Computed values

| formula | space group | case | method | remark | result |
|---|---|---|---|---|---|
| NiSi | Pnma | off-center F on Ni's site | RPBE | not checked against measurements | relative formation energy of F (most stable site = 0) under extreme Ni-rich conditions, at which a native defect forms at no energy cost 1.88 eV; relative formation energy of F (most stable site = 0) under extreme Si-rich conditions, at which a native defect forms at no energy cost 0.00 eV; relative formation energy of F (most stable site = 0) at chemical potentials midway between the two limits 0.00 eV |
| Ni2Al3 | #164 | off-center substitutional F at the Al site, Al(2d) site | r²SCAN | not checked against measurements | relative formation energy of F (most stable site = 0) under extreme Ni-rich conditions, at which a native defect forms at no energy cost 1.88 eV; relative formation energy of F (most stable site = 0) under extreme Al-rich conditions, at which a native defect forms at no energy cost 3.52 eV; relative formation energy of F (most stable site = 0) at chemical potentials midway between the two limits 2.70 eV |
| WSi2 | #139 | F_i defect | r²SCAN | not checked against measurements | relative formation energy of F (most stable site = 0) under extreme W-rich conditions, at which a native defect forms at no energy cost 3.95 eV; relative formation energy of F (most stable site = 0) under extreme Si-rich conditions, at which a native defect forms at no energy cost 4.57 eV; relative formation energy of F (most stable site = 0) at chemical potentials midway between the two limits 2.57 eV |
| CuAl | C2/m | off-center F on Al's site, the 2d Al site, cell with β = 125° | RPBE | not checked against measurements | relative formation energy of F (most stable site = 0) under extreme Cu-rich conditions, at which a native defect forms at no energy cost 0.73 eV; relative formation energy of F (most stable site = 0) under extreme Al-rich conditions, at which a native defect forms at no energy cost 1.53 eV; relative formation energy of F (most stable site = 0) at chemical potentials midway between the two limits 1.13 eV |
| RuSi | Pm-3m | F-for-Ru substitution | GGA-PBEsol | not checked against measurements | relative formation energy of F (most stable site = 0) under extreme Ru-rich conditions, at which a native defect forms at no energy cost 1.35 eV; relative formation energy of F (most stable site = 0) under extreme Si-rich conditions, at which a native defect forms at no energy cost 0.00 eV; relative formation energy of F (most stable site = 0) at chemical potentials midway between the two limits 0.00 eV |
| Al | #225 | F_i defect | r²SCAN | not checked against measurements | defect formation energy relative to the lowest-energy F site 0.32 eV |
| VSi2 | #180 | F_i defect | GGA-PBEsol | not checked against measurements | relative formation energy of F (most stable site = 0) under extreme V-rich conditions, at which a native defect forms at no energy cost 1.54 eV; relative formation energy of F (most stable site = 0) under extreme Si-rich conditions, at which a native defect forms at no energy cost 2.75 eV; relative formation energy of F (most stable site = 0) at chemical potentials midway between the two limits 0.98 eV |
| Cu | Fm-3m | F on Cu's site | GGA-PBEsol | not checked against measurements | defect formation energy relative to the lowest-energy F site 0.00 eV |
| TiSi2 | #70 | off-center substitutional F at the Ti site, lattice parameters ordered a < b < c | GGA-PBEsol | not checked against measurements | relative formation energy of F (most stable site = 0) under extreme Ti-rich conditions, at which a native defect forms at no energy cost 3.49 eV; relative formation energy of F (most stable site = 0) under extreme Si-rich conditions, at which a native defect forms at no energy cost 0.00 eV; relative formation energy of F (most stable site = 0) at chemical potentials midway between the two limits 0.84 eV |
| NiAl | Pm-3m | off-center F on Al's site | r²SCAN | not checked against measurements | relative formation energy of F (most stable site = 0) under extreme Ni-rich conditions, at which a native defect forms at no energy cost 0.66 eV; relative formation energy of F (most stable site = 0) under extreme Al-rich conditions, at which a native defect forms at no energy cost 2.71 eV; relative formation energy of F (most stable site = 0) at chemical potentials midway between the two limits 1.68 eV |
| CoSi2 | #225 | off-center substitutional F at the Si site | RPBE | not checked against measurements | relative formation energy of F (most stable site = 0) under extreme Co-rich conditions, at which a native defect forms at no energy cost 0.46 eV; relative formation energy of F (most stable site = 0) under extreme Si-rich conditions, at which a native defect forms at no energy cost 1.82 eV; relative formation energy of F (most stable site = 0) at chemical potentials midway between the two limits 1.14 eV |
| Ta | Im-3m | interstitial F | r²SCAN | not checked against measurements | defect formation energy relative to the lowest-energy F site 0.00 eV |
| Ni2Si | #62 | F_Si defect | GGA-PBEsol | not checked against measurements | relative formation energy of F (most stable site = 0) under extreme Ni-rich conditions, at which a native defect forms at no energy cost 0.00 eV; relative formation energy of F (most stable site = 0) under extreme Si-rich conditions, at which a native defect forms at no energy cost 2.57 eV; relative formation energy of F (most stable site = 0) at chemical potentials midway between the two limits 0.94 eV |
| Mo3Si | #223 | off-center substitutional F at the Si site | GGA-PBEsol | not checked against measurements | relative formation energy of F (most stable site = 0) under extreme Mo-rich conditions, at which a native defect forms at no energy cost 0.00 eV; relative formation energy of F (most stable site = 0) under extreme Si-rich conditions, at which a native defect forms at no energy cost 2.89 eV; relative formation energy of F (most stable site = 0) at chemical potentials midway between the two limits 1.02 eV |
| Ru2Al3 | I4/mmm | off-center F on Ru's site | RPBE | not checked against measurements | relative formation energy of F (most stable site = 0) under extreme Ru-rich conditions, at which a native defect forms at no energy cost 0.23 eV; relative formation energy of F (most stable site = 0) under extreme Al-rich conditions, at which a native defect forms at no energy cost 0.00 eV; relative formation energy of F (most stable site = 0) at chemical potentials midway between the two limits 0.00 eV |
| TaSi2 | P6222 | off-center F on Si's site | r²SCAN | not checked against measurements | relative formation energy of F (most stable site = 0) under extreme Ta-rich conditions, at which a native defect forms at no energy cost 0.00 eV; relative formation energy of F (most stable site = 0) under extreme Si-rich conditions, at which a native defect forms at no energy cost 2.55 eV; relative formation energy of F (most stable site = 0) at chemical potentials midway between the two limits 0.00 eV |